Relaxed structures from a DFT study of one Cs atom on free-standing monolayer h-BN with a six-atom hole (one ring)

They can include metastable forms and reference structures, such as a clean host or a free molecule. Learned potentials proposed many of the starting structures, and made any amorphous part.

A slab (B33CsN33, net moment 1 μB), relaxed in r2SCAN+rVV10:
67
Lattice="14.9964 0 0 -7.4982 12.9873 0 0 0 14" pbc="T T F"
N 3.776 0.688 6.343
N 6.258 0.711 6.328
N 8.736 0.711 6.326
N 11.217 0.688 6.336
B 5.044 1.443 6.324
B 7.497 1.439 6.316
B 9.949 1.443 6.316
B 2.837 1.629 6.299
B 12.156 1.628 6.286
N 2.487 2.915 6.299
N 5.004 2.887 6.305
N 7.497 2.884 6.302
N 9.989 2.887 6.292
N 12.507 2.915 6.28
B -1.159 3.595 6.318
B 1.155 3.595 6.328
B 3.775 3.646 6.301
B 6.257 3.617 6.3
B 8.736 3.617 6.292
B 11.218 3.646 6.282
N -1.246 5.048 6.295
N 1.243 5.048 6.306
N 3.749 5.059 6.306
N 6.248 5.05 6.301
N 8.745 5.05 6.291
N 11.244 5.059 6.284
B -2.487 5.776 6.289
B -0.002 5.775 6.303
B 2.484 5.776 6.307
B 5.001 5.784 6.311
B 7.497 5.779 6.302
B 9.992 5.784 6.294
N -2.5 7.212 6.301
N -0.002 7.213 6.309
N 2.497 7.212 6.319
N 4.996 7.211 6.333
N 7.497 7.211 6.323
N 9.998 7.211 6.316
B -3.751 7.946 6.322
B -1.25 7.933 6.311
B 1.246 7.933 6.321
B 3.747 7.946 6.34
B 6.244 7.936 6.346
B 8.749 7.936 6.337
N -1.249 9.369 6.326
N 1.246 9.369 6.334
B -2.504 10.086 6.345
B -0.002 10.085 6.329
N -0.002 11.533 6.329
B -1.255 12.239 6.333
B 1.252 12.239 6.334
N -0.002 2.83 6.378
N -3.754 9.378 6.357
N 3.75 9.378 6.372
N 6.244 9.368 6.39
N 8.749 9.367 6.383
B 7.497 10.03 6.399
B 2.501 10.086 6.356
B -5.007 10.161 6.416
B 5.004 10.162 6.424
N -2.495 11.529 6.351
N 2.491 11.529 6.357
B -3.803 12.172 6.402
B 3.799 12.172 6.403
N -5.031 11.564 6.497
N 5.027 11.565 6.498
Cs 7.494 12.895 7.72

A slab (B33CsN33, net moment 1 μB), relaxed in r2SCAN+rVV10:
67
Lattice="14.9964 0 0 -7.4982 12.9873 0 0 0 14" pbc="T T F"
N 3.77 0.708 6.322
N 6.255 0.716 6.302
N 8.738 0.714 6.298
N 11.224 0.691 6.301
B 5.019 1.441 6.305
B 7.491 1.439 6.293
B 9.949 1.445 6.293
B 2.647 1.514 6.313
B 12.156 1.639 6.272
N 2.5 2.892 6.325
N 5.003 2.885 6.297
N 7.498 2.885 6.286
N 9.992 2.889 6.286
N 12.512 2.921 6.297
B -1.147 3.6 6.349
B 3.759 3.619 6.308
B 6.248 3.609 6.289
B 8.735 3.614 6.284
B 11.222 3.648 6.291
N 1.251 5.044 6.327
N 6.25 5.049 6.292
N -1.24 5.054 6.316
N 3.753 5.051 6.309
N 8.749 5.051 6.286
N 11.249 5.062 6.297
B -2.478 5.779 6.301
B 0.011 5.774 6.318
B 2.492 5.768 6.313
B 4.997 5.772 6.302
B 7.496 5.77 6.29
B 9.997 5.78 6.293
N -2.494 7.217 6.301
N 0.005 7.216 6.31
N 2.503 7.213 6.309
N 4.999 7.211 6.311
N 7.501 7.211 6.299
N 10.005 7.211 6.302
B -3.74 7.95 6.305
B -1.241 7.938 6.305
B 1.253 7.934 6.309
B 3.748 7.944 6.314
B 6.243 7.922 6.311
B 8.759 7.919 6.307
N -3.746 9.383 6.321
N -1.245 9.376 6.307
N 1.251 9.374 6.31
N 3.755 9.381 6.331
N 6.243 9.375 6.331
N 8.77 9.367 6.325
B 7.51 9.933 6.319
B -2.498 10.1 6.317
B 0.003 10.092 6.305
B 2.503 10.091 6.321
N -2.501 11.539 6.321
N 0.001 11.538 6.301
N 2.501 11.534 6.319
B 1.254 12.244 6.302
B -1.258 12.251 6.305
N 0.003 2.838 6.428
B 1.189 3.578 6.362
B -4.986 10.17 6.356
B 4.993 10.168 6.368
N -5.037 11.566 6.425
N 5.041 11.565 6.435
B -3.803 12.22 6.354
B 3.806 12.18 6.354
Cs 14.96 0.024 7.728
